First-principles data

| formula | symmetry | case | method | density of states within about 0.4 eV of the Fermi level [states/eV per atom] | spin polarisation near the Fermi level [%] | net spin moment of the cell [μB] | largest spin moment on one atom [μB] |
|---|---|---|---|---|---|---|---|
| Co3Ag3Cu2 intermetallic | R3m | manganese-for-copper substitution (next to 6 Co and 6 Cu), 12.5% Mn | r2SCAN | 0.547 | -51.89 | 26.43 | 3.752 |